We ran r2SCAN on SrAg₂GaAl intermetallic (space group Imm2) and found that its formation energy is -0.30 eV per atom.
We ran r2SCAN on strontium beryllium hafnium nitride (SrBeHf₂N₄) (space group Cmcm) and found that its formation energy is -1.74 eV per atom.
We ran r2SCAN on NiRh₃ intermetallic (space group P4/mmm) and found that its formation energy is 0.03 eV per atom.
When YRaKB₆O₁₂ (space group R3) is calculated with r2SCAN, the formation energy is -2.86 eV per atom.
When lithium yttrium neptunium telluride (Li₂YNpTe₄) (space group P2/m) is calculated with r²SCAN+rVV10, the formation energy is -1.41 eV per atom.
When Tl2Cr2GeTe6 (space group C2/m) is calculated with r²SCAN+rVV10, the formation energy is -0.30 eV per atom.
We ran r2SCAN on silver protactinium niobium oxide (AgPa₂NbO₈) (space group I4̄) and found that its formation energy is -3.08 eV per atom.
We ran r²SCAN+rVV10 on C₃H₇O₈Yb (space group P1̄) and found that its formation energy is -1.35 eV per atom.
When CuC₄ONH₇Cl (space group C2/m) is calculated with r²SCAN+rVV10, the formation energy is -0.30 eV per atom.
We ran r2SCAN on TaMo7 (space group Cmmm) and found that its formation energy is -0.07 eV per atom.
When Au₄Zn intermetallic (space group I4/m) is calculated with r2SCAN, the formation energy is -0.10 eV per atom.
We ran r2SCAN on Ca3Ni6PdPt2 (space group R-3m) and found that its formation energy is -0.33 eV per atom.